HSE06 on r²SCAN geometries gives a Zn atom (neighbours O at 1.99, 2.00, 2.07, 2.12 and 2.16 Å; nearest metal Zn at 3.03 Å; 4.48 Å from the defect) at interstitial H (charge 0; as H on metal; nearest metals Zn at 1.7 Å, Zn at 1.7 Å, Zn at 2.6 Å, Zn at 2.8 Å and Zn at 3.1 Å) in amorphous In-Ga-Zn oxide (In:Ga:Zn = 2:1:3) (remark: a learned potential made the glass; this form is never the stable one in HSE06) a s-channel spin population in the atom's projector augmented-wave sphere of -0.003 electrons, an atomic p spin population (PAW sphere) of -0.001 electrons and a d spin density integrated over the atom's PAW sphere of 0.008 electrons.
PBEsol on HSE06 geometries gives a vacancy of Zn next to interstitial H in InGaZnO4 (P2/m) (Ga and Zn ordered in rows, charge 0, spin 1/2, about C1 symmetry, nucleus: In with 6 O at 2.14 to 2.24 Å, 3.08 Å from the atom with the most spin) (remark: this charge is never the stable one; the isotropic part lacks core polarization) a ¹¹⁵In isotropic hyperfine constant of -18.8 MHz and a ¹¹⁵In anisotropic HF coupling A_aniso (A∥ = A_iso + 2A_aniso) of -0.38 MHz.
harmonic transition-state theory on RPBE//rev-vdW-DF2 predicts that the reaction acac* + H2O2* → Hacac* + OOH* on Rh(111) (Hacac: acetylacetone (enol), acac: acetylacetonate) (remark: the path may rise further; only an estimate, as no saddle converged) has a log10(kf/s⁻¹) at 200 °C, per site at unit coverages of 12.1, a log10(kf/s⁻¹) at 300 °C, per site at unit coverages of 12.1 and a log10(kf/s⁻¹) at 400 °C, per site at unit coverages of 12.1.
PBE0-D3(BJ)//ωB97X-D3(BJ) gives the gas-phase ion-pair formation e⁻ + Zr(MeCp) → Zr⁺ + MeCp⁻ + e⁻ (remark: not checked against measurements; a ground state's spin is unsure; an atom's spin-orbit lowering may be too small) a thermochemical reaction threshold ΔE(0 K) of 9.13 eV.
PBEsol gives Ta at the coincidence interface of Mo(110) with N-terminated TiN(111) (one solute atom per 0.98 nm², matched at 14:13 surface cells, rotated by 0.8°, TiN strained by 0.2% and -2.7%) (remark: the same calculation in r2SCAN missed its lab check; an idealized interface, with no sites tried inside the TiN; the fracture surfaces are metastable) a Rice-Wang change in work of separation per solute atom, solute on the Mo fracture surface (negative if embrittling) of 0.47 eV.
r²SCAN+rVV10 predicts that one Al atom on free-standing graphene with a four-atom hole (one C and its three neighbours) (where it lands) has a Bader charge on the Al atom of 0.83 e, a Hirshfeld spin moment of Al of 0.00 μB, a spin moment of the whole cell (N↑ − N↓) of 0 μB and a shortest aluminum–carbon distance of 2.35 Å.
ωB97M-V/C-PCM//B3LYP-D4 predicts that Si–O bond cleavage by HCl in the low-k organosilicate cluster model Si(CH₃)(OH)₂-OSiH₃ in aqueous solution (3 extra explicit H2O, [preassociated etchant] = 1 M, associative mechanism) (remark: this method missed its lab check; in ωB97M-V/SMD it lies below a neighboring minimum, so is no barrier from that side) has a G(TS2) − G(separated reactants) for the Si–O bond-breaking step at 25 °C of 80.1 kJ/mol.
r2SCAN predicts that substitutional scandium in Si-I (net spin moment: 0 μB for charge +1, 1 μB for charge 0, metastable defect configuration for charge 0) (remark: it has rearranged away from the named sites; from an extrapolated curve; such barriers missed their lab check, and real ones can be far lower) has a hole capture barrier Eb (classical, CCD, initial charge state q = 0) of 0.03 eV.